First-principles data

crystal & symmetry & case & method & computed VBM–CBM gap [eV] \\
\hline
Ni4Al (001) surface & I4/m & 3.5 Å film & LDA & 0.00 \\
Y4SeS3Te2 & C2 & - & LAK & 2.23 \\